[DFT-PBEsol] B1 indium mononitride, H_i× defect, supercell of 32 atoms: largest shift of a host atom = 0.230 Å
[PBE+D3(BJ)] SiSe2 (Ibam), neutral Se interstitial, 48-atom cell: largest shift of a host atom = 1.150 Å
[DFT-PBEsol] SnSi5Ge6 (Pmm2), neutral Sn interstitial, 24-atom cell: largest shift of a host atom = 1.656 Å
[PBE+D3(BJ)] NbS4W (P-6m2, No. 187), W_i× defect, supercell of 24 atoms: largest shift of a host atom = 0.178 Å
[DFT-PBE] hexagonal close-packed elemental ruthenium, H_i× defect, supercell of 36 atoms: largest shift of a host atom = 0.037 Å
[DFT-PBEsol] AsGa3PSb (P3m1, No. 156), Cu_i× defect, supercell of 24 atoms: largest shift of a host atom = 0.414 Å
[DFT-PBE] Ga2AlAsSb2 (Cm), neutral Al interstitial, 36-atom cell: largest shift of a host atom = 2.648 Å
[DFT-PBEsol] Ta2NbN3 (P-62c), neutral O interstitial, 36-atom cell: largest shift of a host atom = 0.074 Å
[DFT-PBEsol] zinc-blende Si0.5Ge0.5, Li_i× defect, supercell of 54 atoms: largest shift of a host atom = 0.086 Å
[DFT-PBE] SnSiO4 (Cmmm), neutral O vacancy (3-fold site), 24-atom cell: largest shift of a host atom = 0.235 Å
[DFT-PBE] ordered Sn0.1Ge0.1Si0.8 (R3m, No. 160), Cu_i× defect, supercell of 30 atoms: largest shift of a host atom = 0.051 Å
[rVV10] orthorhombic PdSe2 (Pbca), neutral Li interstitial, 24-atom cell: largest shift of a host atom = 0.302 Å
[DFT-r2SCAN] TiSn3S8 (R-3m), neutral Ti interstitial, 24-atom cell: largest shift of a host atom = 0.266 Å
[DFT-r2SCAN] ordered In0.75Ga0.25P0.125As0.875 (Pm, No. 6), Li_i× defect, supercell of 32 atoms: largest shift of a host atom = 0.085 Å
[DFT-PBEsol] SiSn (P1), neutral Sn interstitial, 24-atom cell: largest shift of a host atom = 2.502 Å
[DFT-PBE] manganous oxide (R-3m, No. 166), Li_i× defect, supercell of 28 atoms: largest shift of a host atom = 0.436 Å
[DFT-PBE] Al2PSb (P-4m2), neutral Cu interstitial, 32-atom cell: largest shift of a host atom = 0.118 Å
[DFT-PBE] fcc palladium, O_i× defect, supercell of 27 atoms: largest shift of a host atom = 0.220 Å
[DFT-r2SCAN] Ba2NbO6Ti (P4/mmm, No. 123), H_i× defect, supercell of 30 atoms: largest shift of a host atom = 0.144 Å
[DFT-PBE] ordered Ga2.5Al0.5N2P (P3m1, No. 156), N_i× defect, supercell of 36 atoms: largest shift of a host atom = 0.553 Å
[DFT-PBEsol] ordered In0.5Sc0.5N (P3m1, No. 156), In_i× defect, supercell of 36 atoms: largest shift of a host atom = 0.936 Å
[PBE+D3(BJ)] Ga9In3S9SeTe2 (P31m, No. 157), In_i× defect, supercell of 24 atoms: largest shift of a host atom = 0.442 Å
[DFT-PBEsol] ordered MgGe0.5Si0.5N2 (Pc, No. 7), H_i× defect, supercell of 32 atoms: largest shift of a host atom = 0.068 Å
[DFT-r2SCAN] GeSi2 (Imm2), neutral H interstitial, 30-atom cell: largest shift of a host atom = 0.457 Å